First-principles data

In experiments on BiFeO3 (perovskite), the saturation moment per atom is 0.01 μB (in a saturating field, 5 K, weak ferromagnetism of canted antiferromagnet, epitaxial film, SQUID magnetometry). Calculations on rhombohedral BiFeO3 in R3c (uniaxially strained by -0.5% along [0001]) with DD-PBE0 yield a net magnetic moment μ of 0.00 μB/atom. With HSE06, we obtain for rhombohedral Rb2K2CdBi2 in R-3m a computed electronic band gap of 0.82 eV. With HSE06, we obtain for Zn3TeN4 in I-42m a formation enthalpy of 0.24 eV per atom. Calculations on In3Ga2AlAs6 in P3m1 with HSE06 yield a computed electronic band gap of 0.74 eV.